According to r2SCAN, Ti₃N (R-3c) has a compression modulus of 167 GPa.
At the r2SCAN level, Cu₂Pt₁₉Ir₃Si₁₂ (P-42m) shows a compression modulus of 228 GPa.
At the r2SCAN level, Na₃Ga₂P₃O₁₂ (Ia-3d) shows a compression modulus of 133 GPa.
According to r²SCAN+rVV10, CsTi9Al2Bi3 (P-3m1) has a compression modulus of 51 GPa.
According to r²SCAN+U, CdPbBaF₆ (P3m1) has a compression modulus of 73 GPa.
According to r²SCAN+U+rVV10, CrCuO₄ (Pnma) has a compression modulus of 65 GPa.
According to r2SCAN, Ti₄LaBaAs₄O₂ (P4/mmm) has a compression modulus of 90 GPa.
At the r2SCAN level, MgIr3O6 (P21) shows a compression modulus of 239 GPa.
According to r2SCAN, Mo₆Se₇ (R3) has a compression modulus of 27 GPa.
At the r2SCAN level, Re3MnIr4 (Pmma) shows a compression modulus of 331 GPa.
According to r²SCAN+rVV10, BaHgSe2 (Cmc21) has a compression modulus of 40 GPa.
At the r2SCAN level, Zr₁₉C₁₆As₄ (C2/m) shows a compression modulus of 193 GPa.
According to r2SCAN, Ti2C (P-3m1) has a compression modulus of 144 GPa.
According to r2SCAN, W₃Zn₃O₈ (R-3m) has a compression modulus of 148 GPa.
According to r2SCAN, Ni₆La₂BaB₆C₃ (I4/mmm) has a compression modulus of 160 GPa.
At the r2SCAN level, AlZn₂AgTe₄ (I-42m) shows a compression modulus of 49 GPa.